When the Lu_Hf–Sc_Hf pair in m-hafnium oxide (charge -1, spin 1/2, about C1 symmetry, nucleus: O with 1 Sc at 2.10 Å, 1 Hf at 2.20 Å and 1 Lu at 2.24 Å, with the most spin) is calculated with r2SCAN on HSE06 geometries (remark: this charge is never the stable one; in a test radical the isotropic part was over 25% off the all-electron value), the isotropic ¹⁷O hyperfine coupling a is -83.5 MHz and the axial ¹⁷O hyperfine coupling b (A∥ = a + 2b) is -108 MHz.
When the Mg_Al–V_Al pair in theta-alumina (charge -1, spin 3/2, on the Al site with 4 O at a mean 1.77 Å and the Al site with 6 O at a mean 1.93 Å, about Cs symmetry, nucleus: O with 3 Al at 1.92 to 1.94 Å, 1 Mg at 2.13 Å and 1 O at 2.17 Å, 3.4 Å from the atom with the most spin) is calculated with PBEsol on HSE06 geometries (remark: the ground state is unsure), the isotropic ¹⁷O hyperfine coupling a is -7.51 MHz, the axial ¹⁷O hyperfine coupling b (A∥ = a + 2b) is -22.0 MHz, the quadrupole coupling eQVzz/h of ¹⁷O is -5.32 MHz and the net spin on the atom (in its Voronoi cell) is 0.408 electrons.